Calculated properties

Compound & Case & Method & Remark & Result \\
\hline
organosilicate glass (SiCOH) with one methyl group to three Si (modelled as Si30C10O55H30) & reaction Si-CH3 + HCl → Si-Cl + CH4 of one molecule with one Si-CH3 bond, at one 1.83 Å bond picked as typical, with the attacked Si bonded to 3 O and 1 C, and the leaving C to 3 H and 1 Si at angles of 109°, 111° and 112° to the bond, with the molecule beside it, before it reacts & r2SCAN+rVV10 & the glass is a bond-switching model & net Bader charge of the silicon atom under attack 3.16 e; net Bader charge on the departing C -0.77 e; Bader charge on the Cl atom of the molecule -0.42 e; QTAIM charge of the transferred H atom 0.39 e \\
porous low-k organosilicate glass (SiCOH) with two methyl groups per three Si atoms (simulated as Si$_{27}$C$_{18}$O$_{45}$H$_{54}$) & reaction Si-CH3 + H2 → Si-H + CH4 of one molecule with one Si-CH3 bond, at one 1.83 Å bond picked for a low product, with the attacked Si bonded to 3 O and 1 C, and the leaving C to 3 H and 1 Si at angles of 110°, 110° and 111° to the bond, at the transition state & r2SCAN+rVV10 & the glass is a bond-switching model; other bonds change too & net Bader charge of the silicon atom under attack 3.20 e; net Bader charge on the departing C -0.56 e; Bader effective charge of the attacking H atom from the molecule -0.52 e; QTAIM charge of the transferred H atom 0.12 e \\